{"compound": "SrMgPd₂", "space_group": "No. 166", "method": "r²SCAN", "shear modulus μ [GPa]": 24.5, "Young's modulus of elasticity [GPa]": 62.6, "Poisson's coefficient ν": 0.28, "density [g/cm³]": 5.82, "bulk modulus of elasticity [GPa]": 45.9, "elastic anisotropy index Aᵁ": 0.40}
{"compound": "Mn₂VSe₄", "space_group": "No. 12", "method": "r²SCAN", "shear modulus μ [GPa]": 29.9, "Young's modulus of elasticity [GPa]": 78.1, "Poisson's coefficient ν": 0.31, "density [g/cm³]": 5.54, "bulk modulus of elasticity [GPa]": 67.6, "elastic anisotropy index Aᵁ": 0.42}